crystal, system, functional, result
formation of Ta(SiHCl2)Cl4 from TaCl5 and SiHCl via gas-phase insertion, -, ωB97X-D3(BJ), "Ta–Cl bond distance (reacting bond, first reactant) 2.27 Å; Mayer bond order in reactant 1 of the Ta–Cl bond involved in the reaction 1.22; q_Hirshfeld(Ta) in the first reactant 0.61 e"
formation of Ta(SiHCl2)(CH3)3Cl from Ta(CH3)3Cl2 and SiHCl via gas-phase insertion, -, ωB97X-D3(BJ), Ta–Cl distance in the product (broken bond) 4.05 Å; Mayer bond order between the formerly bonded Ta and Cl atoms in the product 0.02; Ta-Si distance in the product (new bond) 2.56 Å; Mayer bond order (MBO) of the newly formed Ta–Si bond in the product 0.95; Si-Cl distance in the product (new bond) 2.07 Å; Mayer bond order (MBO) of the newly formed Si–Cl bond in the product 1.12
the reactant complex of the gas-phase abstraction Ta(CH3)3Cl2 + CH3 → Ta(CH3)3Cl + CH3Cl, doublet, ωB97X-D3(BJ), distance between the Ta and Cl atoms whose bond is broken in the reaction 2.33 Å; Ta–Cl Mayer BO (bond cleaved in the reaction) 1.15; separation of the carbon and chlorine atoms between which the reaction forms a bond 3.57 Å; carbon-chlorine bond order from Mayer analysis for the bond that the reaction forms 0.00